DFT results

With r2SCAN meta-GGA, we obtain for a (101) film of Au2In (about 9 Å thick, with Bi for the outermost In) a work function Φ of 4.01 eV.
Calculations on a (110) film of MgScZr2 (about 9 Å thick, with Cd for the outermost Mg) with v2-sregTM yield a work function Φ of 3.61 eV.
Calculations on a (100) film of HfPt2Cu (about 8 Å thick ({110} on the underlying tetragonal axes), with Ag for the outermost Cu) with DFT-LDA yield a work function Φ of 4.93 eV.
Calculations on the (110) surface plane of HfTaMn$_{2}$ [P4/mmm, No. 123] (8.7 Å slab) with HSE06 hybrid DFT (remark: doubtful) yield a work function Φ of 4.53 eV.
Calculations on the (11$\bar{2}$0) surface plane of TiAuAl [P$\bar{6}$m2, No. 187] (10.9 Å slab) with DFT (PBEsol) yield a work function Φ of 4.59 eV.
Calculations on the (100) surface plane of SrInP [P4/nmm, No. 129] (8.6 Å slab) with DFT (PBEsol) (remark: doubtful) yield a work function Φ of 3.42 eV.
Calculations on a thin (110)-oriented layer of Sc$_{3}$BC$_{3}$ (~12 Å thick, indexed on the ordered crystal's axes, outermost Sc replaced by Zr) with DFT (PBEsol) yield a work function Φ of 3.62 eV.
Calculations on the (110) surface plane of Fe$_{2}$CuAl$_{3}$ [P4/mmm, No. 123] (6.1 Å slab) with r2SCAN meta-GGA yield a work function Φ of 4.60 eV.
With MS-B86bl, we obtain for the (100) surface plane of YNi$_{2}$SiP [I4mm, No. 107] (5.8 Å slab) a work function Φ of 3.99 eV.
Calculations on the (101) surface plane of SrPd$_{4}$Si$_{4}$ [I4/m, No. 87] (8.0 Å slab) with optB86b-vdW yield a work function Φ of 4.62 eV.
Calculations on the (0001) surface of Mg3YCu3 [P63/m] (8.7 Å film) with r2SCAN meta-GGA yield a work function Φ of 3.68 eV.
With N12, we obtain for the (11$\bar{2}$0) surface plane of SrPdNiZn [R3m, No. 160] (4.3 Å slab) a work function Φ of 3.40 eV.
Calculations on the (100) surface plane of Ti$_{2}$PdNi$_{2}$ [P4/mbm, No. 127] (13.5 Å slab) with r2SCAN+rVV10 yield a work function Φ of 4.08 eV.
With HSE06 hybrid DFT, we obtain for the (010) surface of CaPtSi [Pnma] (8.7 Å film) a work function Φ of 3.48 eV.
With DFT (PBEsol), we obtain for the (001) surface plane of NdP$_{5}$ [P2$_{1}$/m, No. 11] (5.2 Å slab) (remark: doubtful: the result may owe much to the strain of another method's geometry) a work function Φ of 4.36 eV.
With DFT (PBEsol), we obtain for the (110) surface plane of Ti$_{4}$IrCu [P4/mmm, No. 123] (4.2 Å slab) a work function Φ of 4.11 eV.